Y,Ce-codoped polar orthorhombic (Pca2_1) ZrO2 with Y on 6.25% and Ce on 3.12% of the cation sites and compensating vacancies on 1.56% of the O sites, 0 GPa, one Zr29Y2CeO63 quasirandom supercell, spatially uniform +P to −P switching, tetragonal pathway
functional: r²SCAN+rVV10
remark: this method missed its lab check; real films switch at far lower fields
intrinsic Ec from the steepest slope of the path (forward): 7.3 MV/cm
ideal coercive field from the steepest point of the switching energy profile, backward: 5.0 MV/cm

polar orthorhombic (Pca21) HfO2 with Y on 12.5% of the cation sites and Nb on 12.5% of the cation sites, stress-free, one quasi-random Hf24Y4Nb4O64 cell, uniform polarization reversal with the polar and spacer layers swapping roles
functional: PBEsol
remark: the same calculation in r2SCAN+rVV10 missed its lab check; another path to the same state is lower; real films switch at far lower fields
intrinsic Ec from the steepest slope of the path (forward): 11.6 MV/cm
ideal coercive field from the steepest point of the switching energy profile, backward: 12.8 MV/cm

polar o-ZrO2 with 6.25% of the cations replaced by Mg and 3.12% of the O sites left vacant as compensation, fully relaxed, one Zr30Mg2O62 SQS, uniform shift-across (SA) switching path through Pbcm, O passing through the cation planes
functional: PBEsol
remark: the same calculation in r2SCAN+rVV10 missed its lab check; real films switch at far lower fields
intrinsic Ec from the steepest slope of the path (forward): 21.4 MV/cm
ideal coercive field from the steepest point of the switching energy profile, backward: 12.6 MV/cm

polar orthorhombic (Pca21) HfO2 with Zr on 75% of the cation sites, with the dopants filling adjacent cation planes in turn, normal to the polar phase's c axis, stress-free, Zr24Hf8O64 cell, uniform polarization reversal through the tetragonal structure
functional: PBEsol
remark: the same calculation in r2SCAN+rVV10 missed its lab check; real films switch at far lower fields
intrinsic Ec from the steepest slope of the path (forward): 12.4 MV/cm
ideal coercive field from the steepest point of the switching energy profile, backward: 12.4 MV/cm